Simulation summary

compound; symmetry; theory; bulk modulus B [GPa]
LuScGe₂O₇; C2, no. 5; GGA-PBEsol; 138
MgPtPd₂; P4/mmm, no. 123; GGA-PBEsol; 170
ordered In₀.₂₅Ga₀.₇₅Sb; P4̄3m, no. 215; GGA-PBEsol; 49
Al₂Ni₃In; R3̄m, no. 166; GGA-PBEsol; 141
Li₅PS; P4/mmm, no. 123; GGA-PBEsol; 44
BaMg2Au2; I4/mmm; GGA-PBEsol; 52
HfZr₂CN₂; Immm, no. 71; GGA-PBEsol; 261
VCo3Al2; P4/mmm; GGA-PBEsol; 197
Sr₂La₂O₂Te₃; C2/m, no. 12; GGA-PBEsol; 40
CaMg₂S₃; P3̄m1, no. 164; GGA-PBEsol; 72
Cr₈MgGa; P1̄, no. 2; GGA-PBEsol; 216
Mg2CuGaTe4; I-42m; PET-OMAD-S (machine-learned potential); 43
Ba₄MgTe₅; I4/mmm, no. 139; PET-OMat-S (machine-learned potential); 28
Rb₂NbSeCl₅; I4mm, no. 107; PET-MAD-S 1.6 (machine-learned potential); 15
In₂AlPTe₃; Cm, no. 8; GGA-PBEsol; 38
MgCd3Te3Se; Pm; GGA-PBEsol; 42
ordered LuCl₁.₅I₁.₅; P6̄, no. 174; PET-MAD-S 1.6 (machine-learned potential); 14
HfZr₂Al; I4/mmm, no. 139; PET-MAD-S 1.6 (machine-learned potential); 94
zirconium trialuminide (ZrAl₃); R3̄m, no. 166; PET-OMAD-S (machine-learned potential); 95
ordered Ge₀.₅Si₅.₅C; R3m, no. 160; SevenNet-0 (machine-learned potential); 82
Cd₂Si₂P₃Bi; C2, no. 5; MACE-MPA-0 (machine-learned potential); 58
CsInS2; I4/mcm; PET-OMAD-S (machine-learned potential); 22
Nb3Au; Pm-3n; r²SCAN; 194
Sc₂Ru₃Pt; R3̄m, no. 166; SevenNet-l3i5 (machine-learned potential); 186
ZrNb₂Si₂; P4/mbm, no. 127; GGA-PBEsol; 183
YCuP₂; I4̄m2, no. 119; PET-OMat-S (machine-learned potential); 98
Mo₃Sb; Pm3̄n, no. 223; PET-OMat-S (machine-learned potential); 210
PtTe5; P2/m; GGA-PBEsol; 45
Cd₅OSe₄; I4̄m2, no. 119; PET-OMAD-S (machine-learned potential); 58
La4Lu2O9; P-3m1; GGA-PBEsol; 133
ordered MoSi₀.₅Ge₁.₅; Amm2, no. 38; HSE; 198
Li₂PbGeSeS₃; Cm, no. 8; GGA-PBEsol; 42